Calculated properties

| compound | space group | system | functional | result |
|---|---|---|---|---|
| InGa3Se4 | R3m | on the lattice of InGa3S4 | HSE06+D3 | average nearest-neighbor distance 2.456 Å; average distance from the Se site to its 3 nearest neighbors 2.457 Å |
| NpAsTe | P4/nmm | - | DFT-HSE06 | theoretical energy band gap 0.00 eV |
| Zn4AlGaO7 | P63/mmc | -1.5% biaxial strain in the (0001) plane | DFT-r2SCAN | mean atomic volume 10.8 Å3/atom |
| mu-Co<sub>7</sub>Nb<sub>6</sub> | - | at 20 GPa | DFT-r2SCAN | relative change in volume ΔV/V<sub>0</sub> -9.694 % |
| Zr8FeCoZn2 | I4/mmm | - | DFT-PBEsol | lowest zone-center optical phonon frequency (negative if imaginary) 70.58 cm^-1 |
| ZnCu<sub>2</sub>SiS<sub>4</sub> | Ama2 | - | DFT-PBEsol | electron effective mass m* 0.20 m0 |
| Pb3SnSe3Te | Amm2 | -2% biaxial strain in the (001) plane | DFT-PBEsol | total energy per atom referenced to zero strain 7.691 meV/atom; mean in-plane normal stress in the tension-positive convention -2.168 GPa |
| PbSrO<sub>3</sub> | Imma | - | DFT-PBEsol | electron effective mass m* 0.42 m0 |
| MgNb2S4 | Imm2 | at 4 GPa | PET-MAD-S 1.6 (machine-learned potential) | incompressibility 102 GPa |
| Ni<sub>2</sub>N | P4<sub>2</sub>/mnm | - | DFT-r2SCAN | mean atomic volume 9.6 Å3/atom |
| Ir<sub>12</sub>FeMn<sub>3</sub> | Im-3m | - | MACE-MPA-0 (machine-learned potential) | mean atomic volume 14.1 Å3/atom |
| TiHf<sub>2</sub>SiO<sub>8</sub> | P2/m | at 3 GPa | DFT-r2SCAN | mean atomic volume 10.6 Å3/atom |